Simulation summary

At the r²SCAN level, Ga_Zr-Cl_O in monoclinic zirconia (charge state 0, at the O site coordinated by 3 Zr at 2.05–2.16 Å) shows an average Bader charge of 2 O atoms 2.1 Å from the defect center of -1.30 e, a net Bader charge of one oxygen atom located 2.3 Å from the centre of the defect of -1.35 e, a net Bader charge of one oxygen atom located 2.5 Å from the centre of the defect of -1.34 e, a net Bader charge of one oxygen atom located 2.7 Å from the centre of the defect of -1.30 e, a net Bader charge of one oxygen atom located 3.0 Å from the centre of the defect of -1.35 e and an average Bader charge of 2 Zr atoms 3.2 Å from the defect center of 2.65 e.